Crystal  Symmetry  System  Theory  Remark  Result
face-centered cubic Au  -  -2.4% uniaxial strain along [110]  DFT-PBEsol  -  D(E) averaged from about 0.2 eV below to about 0.2 eV above EF 0.281 states/eV per atom; ⟨vF⟩ 13.53 10⁵ m/s
W3Co2Al3  No. 189  -  DFT (r2SCAN)  -  compression modulus 208 GPa
BaRhPO6  P-31c  -  vdW-DF-C09  -  D(E) averaged from about 0.4 eV below to about 0.4 eV above EF 0.605 states/eV per atom
Na2Li4UO6  No. 164  -  r2SCAN+D3(BJ)-ATM  -  lowest zone-centre optic mode frequency (negative when imaginary) -182.6 cm⁻¹; direction-averaged optical dielectric constant 2.939; polarization-averaged long-wavelength refractive index 1.714; birefringence n∥ − n⊥ relative to the optic axis -0.055
Ag5Li3  No. 123  +1% biaxial strain in the (110) plane  r2SCAN+D3(BJ)  -  D(E) averaged from about 0.2 eV below to about 0.2 eV above EF 0.316 states/eV per atom; strain energy per atom 0.431 meV atom⁻¹; mean biaxial stress (tension positive) 0.347 GPa
Ba2Sb2O7  No. 12  -  DFT (r2SCAN)  -  cell volume per atom 20.0 Å3/atom
Ga6P4SbAs  No. 21  -  GW (G0W0 from r2SCAN)  -  computed band gap 1.63 eV
ordered Sr0.5Ca0.5Pb2O5  No. 1  -  MACE-MPA-0 (machine-learned potential)  -  G_VRH 33.07 GPa; VRH Young's modulus 88.43 GPa; Voigt-Reuss-Hill Poisson ratio ν_VRH 0.337; polycrystalline longitudinal sound velocity 4.271 km/s; polycrystalline shear wave velocity 2.118 km/s; Debye temperature (elastic) 282.5 K
Sc2LiCu2  No. 139  -  DFT (r2SCAN)  -  computed band gap 0.00 eV
Nb8V  No. 139  -1.6% uniaxial strain along [001]  DFT (r2SCAN)  -  mean strain normal to the load axis 0.582 %
C16H10HgN4O2  No. 2  -  HSE06+D3(BJ)  -  computed band gap 2.73 eV
Ni2Ag2Sn3  No. 38  -  vdW-DF2  -  formation energy per atom 0.17 eV/atom
Ag3BiSe4  No. 121  -  vdW-DF-cx  -  D(E) averaged from about 0.2 eV below to about 0.2 eV above EF 0.567 states/eV per atom
ZrNiSi2  No. 63  -  r2SCAN+rVV10  -  D(E) averaged from about 0.2 eV below to about 0.2 eV above EF 0.198 states/eV per atom
C17H22O5S  No. 1  at 1.5 GPa  r2SCAN+D3(BJ)  doubtful: the cell isn't fully relaxed  hole conductivity effective mass (directional harmonic mean) 4.752 m0
Ti5MoFe6  Immm  -  v2-sregTM  -  D(E) averaged from about 0.4 eV below to about 0.4 eV above EF 0.699 states/eV per atom; degree of spin polarisation around EF 49.80 %; largest atomic spin magnetic moment 0.809 Bohr magnetons